Calculated properties

At the r2SCAN on r2SCAN+rVV10 geometries level, a surface O atom (bonded to H, and to C of the adsorbate; accepting an H bond from O, donating an H bond to O; 0.8 Å above the adsorbate-free surface's top heavy atom) beside reacted C2F4 (turned into C2HF4O (with OH from the slab, on Si)) on α-cristobalite SiO2(101) slab with single (Q3) silanols at a coverage of 4.9 nm⁻² (adsorbed at a surface density of 0.61 × 10¹⁴ per cm²) (remark: other products may be lower) shows a ground-state Bader charge of O of -1.26 e and a q_Bader(O) with the core hole (hole charge included) of -0.73 e.

According to r2SCAN on r2SCAN+rVV10 geometries, a surface O atom (bonded to 2 Al, and to In of the adsorbate; accepting an H bond from O; level with the adsorbate-free surface's top heavy atom) beside the adsorbed product of the step O-H* + InMe3 → O-InMe2* + CH4 on hydroxylated (0001) surface of α-Al2O3 with a bridging OH density of 15.3 nm⁻² (adsorbed at a surface density of 0.73 × 10¹⁴ per cm²) (remark: the product may have lower forms) has a ground-state Bader charge of O of -1.51 e and a q_Bader(O) with the core hole (hole charge included) of -0.88 e.

At the r2SCAN on r2SCAN+rVV10 geometries level, a surface O atom (bonded to 2 Hf, and to Si of the adsorbate; 0.6 Å below the adsorbate-free surface's top heavy atom) beside intact adsorbed (3-aminopropyl)triethoxysilane on hydroxylated monoclinic HfO2(-111) surface (2.3 terminal OH/nm², 2.3 bridging OH/nm²) (adsorbed at a surface density of 0.76 × 10¹⁴ per cm²) (remark: partly dissociated, with a bond stretched by over 18%; a bond of the surface opens) shows a ground-state Bader charge of O of -1.47 e and a q_Bader(O) with the core hole (hole charge included) of -0.87 e.

According to r2SCAN on r2SCAN+rVV10 geometries, an O atom (bonded to Mo) of intact adsorbed MoO2Cl2 on clean amorphous InGaZnO4 (adsorbed at a surface density of 0.86 × 10¹⁴ per cm²) (remark: one small patch, and a learned potential made the glass; partly dissociated, with a bond stretched by over 18%; at best metastable, as a reacted form is lower; less sure, as electrons probably drifted into a level that the hole pulls down) has a q_Bader(O) with the core hole (hole charge included) of -0.47 e and an adsorbate's uptake of Bader electrons in response to core ionisation (overstates the charge transfer) of 0.40.

At the r2SCAN on r2SCAN+rVV10 geometries level, an O atom (bonded to H and C, and to Zr of the surface; donating an H bond to O) of intact adsorbed hexafluoroacetylacetone (enol) on hydroxylated monoclinic ZrO2(-111), with 4.5 bridging OH per nm² (coverage 0.75 per nm²) (remark: at best metastable, as a reacted form is lower; a bond of the surface opens) shows a ground-state Bader charge of O of -1.25 e, a q_Bader(O) with the core hole (hole charge included) of -0.76 e and an adsorbate's uptake of Bader electrons in response to core ionisation (overstates the charge transfer) of 0.17.